Simulation summary

Calculations on the aqueous cleavage of the Si-O bond of Si(C3H7)(OH)2-OSiH3 (a cluster model of a low-k film or a silane's monolayer) by F⁻ (3 extra explicit H2O, [etchant] = 1 M, associative pathway) with r2SCAN-D4/SMD//B3LYP-D4 (remark: this method missed its lab check; the change with temperature is unreliable) yield a log10 of the per-bond transition state theory rate in s⁻¹ at 80 °C in 1 M etchant of 2.2.
With r2SCAN-D4/SMD//B3LYP-D4, we obtain for Si–N bond cleavage by aqueous HF₂⁻ in the silicon nitride cluster model Si(OH)F₂-NHSiH₃ (3 extra explicit H2O, [etchant] = 1 M, associative pathway) (remark: this method missed its lab check; the change with temperature is unreliable; ωB97M-V's Si-N barriers are far below those from measured etch rates) a log10 of the per-bond transition state theory rate in s⁻¹ at 80 °C in 1 M etchant of 9.1.